Simulation summary

RbVBr3 (P63/mmc), (10-10)-oriented surface, t_film = 12.7 Å by HSE06 hybrid DFT → ionisation energy 4.67 eV
Tl2MnSiSe4 (I-42m), (100)-oriented surface, t_film = 11.9 Å by r2SCAN meta-GGA (remark: not the ground state) → ionisation energy 5.57 eV